According to r2SCAN ΔSCF on r2SCAN+rVV10 geometries, an N atom (bonded to 3 Si, and to Si of the surface) of intact adsorbed trisilylamine on dried a-SiO2 with strained, exposed Si atoms and 1.4 free OH groups per nm² (adsorbate coverage of 0.69 per nm²) (remark: not checked against measurements; one small patch, and a learned potential made the glass; the surface is metastable, as it has a lower form; at best metastable, as a reacted form is lower) has a N 1s XPS peak shift in binding energy, referenced to N with 3 bonded Si neighbours in SiH3(NSi2H6) vapour of 1.49 eV, an initial-state N 1s chemical shift referenced to N bonded to 3 Si atoms in the free SiH3(NSi2H6) molecule of 2.44 eV and a final-state contribution to the N 1s core-level shift relative to N bonded to 3 Si in gas-phase SiH3(NSi2H6) of -0.95 eV. According to r2SCAN ΔSCF on r2SCAN+rVV10 geometries, an N atom (in C12H30HfN3; bonded to 2 C and Hf, and to Hf of the surface; one of 2 alike) of the adsorbed product of the step O-H* + Hf(NEt2)4 → O-Hf(NEt2)3* + HNEt2 on hydroxylated monoclinic HfO2 (-111) facet with 2.3 terminal OH and 2.3 μ-OH groups per nm² (adsorbate coverage of 0.76 per nm²) (remark: not checked against measurements; the product may have lower forms) has a core-level N 1s binding-energy shift (relative to N bonded to 2 C and Hf in gaseous Hf(NEt2)4) of 0.41 eV, an initial-state part of the N 1s shift (relative to N bonded to 2 C and Hf in gaseous Hf(NEt2)4) of 1.40 eV and a final-state (screening) part of the N 1s shift (relative to N bonded to 2 C and Hf in gaseous Hf(NEt2)4) of -0.99 eV. According to r2SCAN ΔSCF on r2SCAN+rVV10 geometries, an N atom (in C9H24HfN3; bonded to 2 C and Hf; accepting an H bond from N; one of 3 alike) of the adsorbed product of the step N-H* + Hf(NEtMe)4 → N-Hf(NEtMe)3* + HNEtMe on β-Si3N4(0001) slab terminated by 6.0 NH2 and 6.0 NH per square nanometer of surface (adsorbate coverage of 0.67 per nm²) (remark: not checked against measurements; the product may have lower forms) has a N 1s core-level shift relative to N bonded to 2 C and one Hf in gas-phase Hf(NEtMe)4 of -1.48 eV, an initial-state component of the N 1s XPS chemical shift relative to nitrogen bonded to 2 C and Hf in gaseous tetrakis(ethylmethylamido)hafnium of -0.70 eV and a final-state contribution to the N 1s core-level shift relative to N bonded to 2 C and Hf in gas-phase Hf(NEtMe)4 of -0.78 eV. According to r2SCAN ΔSCF on r2SCAN+rVV10 geometries, an N atom (bonded to 2 C and Si) of intact adsorbed trimethyl(pyrrolidino)silane on Ru(0001), with a quarter layer of O in hcp hollows (2×2) (coverage 0.99 per nm²) (remark: not checked against measurements) has a core-level N 1s binding-energy shift (relative to N bonded to 2 C and Si in gaseous SiMe3(NC4H8), after adding the adsorbate-free surface's work function) of -0.08 eV, an initial-state part of the N 1s shift (relative to N bonded to 2 C and Si in gaseous SiMe3(NC4H8), after adding the adsorbate-free surface's work function) of 2.05 eV and a final-state (screening) part of the N 1s shift (relative to N bonded to 2 C and Si in gaseous SiMe3(NC4H8), after adding the adsorbate-free surface's work function) of -2.13 eV.